DFT results

ωB97M-V//ωB97X-D3(BJ) predicts that the reaction RuCl3(NH2)(g) → RuCl3(g) + NH2(g) (remark: not checked against measurements) has a bond cleavage energy at 0 K of 2.46 eV. r2SCAN-D4//ωB97X-D3(BJ) predicts that the gas-phase dissociation ScCl2(NCO) → ScCl(NCO) + Cl (remark: not checked against measurements) has a bond cleavage energy at 0 K of 5.35 eV. ωB97M-V//ωB97X-D3(BJ) predicts that the gas-phase dissociation RhHF2 → RhHF + F (remark: not checked against measurements) has a bond cleavage energy at 0 K of 3.83 eV. PBE0-D3(BJ)//ωB97X-D3(BJ) predicts that the gas-phase dissociation GaMeBr2 → GaBr2 + CH3 (remark: not checked against measurements) has a bond cleavage energy at 0 K of 3.01 eV. PBE0-D3(BJ)//ωB97X-D3(BJ) gives the gas-phase dissociation AlMe(NH2)2 → AlMe(NH2) + NH2 (remark: not checked against measurements) a bond cleavage energy at 0 K of 4.40 eV. ωB97M-V//ωB97X-D3(BJ) gives cleavage of the SiCl3–I bond in gas-phase SiCl3I (remark: not checked against measurements) a bond cleavage energy at 0 K of 3.08 eV. r2SCAN-D4//ωB97X-D3(BJ) gives the gas-phase dissociation HCOOH → O2CH + H (parent molecule: formic acid) (remark: not checked against measurements) a bond cleavage energy at 0 K of 4.38 eV. ωB97M-V//ωB97X-D3(BJ) predicts that the reaction Mo(C6H6)2(g) → Mo(C6H6)(g) + C6H6(g) (remark: not checked against measurements) has a bond cleavage energy at 0 K of 3.33 eV. B2GP-PLYP-D3(BJ)//ωB97X-D3(BJ) gives the gas-phase dissociation Mo(EtCp)(CO)2(NO) → Mo(EtCp)(CO)2 + NO (remark: not checked against measurements) a bond cleavage energy at 0 K of 4.01 eV. r2SCAN-D4//ωB97X-D3(BJ) predicts that the gas-phase dissociation InMe2(Me-amd) → InMe(Me-amd) + CH3 (Me-amd: N,N'-dimethylacetamidinato) (remark: not checked against measurements) has a bond cleavage energy at 0 K of 2.49 eV. ωB97M-V//ωB97X-D3(BJ) gives cleavage of the HSS–H bond in gas-phase H2S2 (parent molecule: disulfane) (remark: not checked against measurements) a bond cleavage energy at 0 K of 3.11 eV. CCSD(T)//ωB97X-D3(BJ) gives the gas-phase dissociation AlH(NEt2) → Al(NEt2) + H (remark: not checked against measurements) a bond cleavage energy at 0 K of 1.77 eV. CCSD(T)//ωB97X-D3(BJ) gives the gas-phase dissociation CH2FCH2F → CH2FCH2 + F (parent molecule: 1,2-difluoroethane) (remark: not checked against measurements) a bond cleavage energy at 0 K of 4.76 eV. ωB97M-V//ωB97X-D3(BJ) predicts that the gas-phase dissociation c-C4H2F6 → C4H2F5 (SMILES F[C]1CC(F)(F)C1(F)F) + F (parent molecule: 1,1,2,2,3,3-hexafluorocyclobutane) (remark: not checked against measurements) has a bond cleavage energy at 0 K of 5.08 eV. ωB97M-V//ωB97X-D3(BJ) predicts that the gas-phase dissociation HNEtMe → NEtMe + H (parent molecule: ethylmethylamine) (remark: not checked against measurements) has a bond cleavage energy at 0 K of 3.91 eV. B2GP-PLYP-D3(BJ)//ωB97X-D3(BJ) predicts that cleavage of the HSCHCH2SH–H bond in gas-phase HSCH2CH2SH (parent molecule: 1,2-ethanedithiol) (remark: not checked against measurements) has a bond cleavage energy at 0 K of 3.85 eV.